DFT results

## monoclinic HfO2 in P21/c, interstitial Au, charge +3
r²SCAN results
mean Bader charge on 4 O atoms at 2.0 Å from the defect centre: -1.12 e
mean Bader charge on 2 Hf atoms at 2.6 Å from the defect centre: 2.59 e
mean Bader charge on 2 O atoms at 2.7 Å from the defect centre: -1.34 e
mean Bader charge on 2 Hf atoms at 3.0 Å from the defect centre: 2.65 e
mean Bader charge on 2 O atoms at 3.1 Å from the defect centre: -1.35 e
mean Bader charge on 2 Hf atoms at 3.3 Å from the defect centre: 2.65 e

## bare, unpassivated amorphous InGaZnO4, O atom (bonded to Ru, and to Zn of the surface) of intact adsorbed RuO4, θ = 0.86 nm⁻²
r2SCAN on r2SCAN+rVV10 geometries results
remark: one small patch, and a learned potential made the glass; less sure, as electrons probably drifted into a level that the hole pulls down
Bader charge on core-ionised O, counting the hole's positive charge: -0.55 e
extra electrons in the adsorbate's Bader volumes with the core hole relative to the ground state (overestimate of charge transfer): 0.64

## α-cristobalite SiO2 (101) with silanol number α_OH = 4.9 nm⁻² (single silanols), surface O atom (bonded to Si, and to Si of the adsorbate; 0.1 Å above the adsorbate-free surface's top heavy atom) beside the adsorbed product of the step O-H* + Si2H6 → O-SiH3* + SiH4, θ = 0.61 nm⁻²
r2SCAN on r2SCAN+rVV10 geometries results
remark: the product may have lower forms
ground-state Bader charge of O: -1.64 e
Bader charge on core-ionised O, counting the hole's positive charge: -0.91 e

## amorphous Al2O3 with 7.2 OH per nm², O atom (in C2F3O2; bonded to C; accepting 2 H bonds from O) of reacted CF3COOH (split into C2F3O2 (on Al) and H (on O)), coverage 0.90 per nm²
r2SCAN on r2SCAN+rVV10 geometries results
remark: one small patch, and a learned potential made the glass; the surface is metastable, as it has a lower form; other products may be lower
ground-state Bader charge of O: -1.23 e
Bader charge on core-ionised O, counting the hole's positive charge: -0.69 e
extra electrons in the adsorbate's Bader volumes with the core hole relative to the ground state (overestimate of charge transfer): 0.13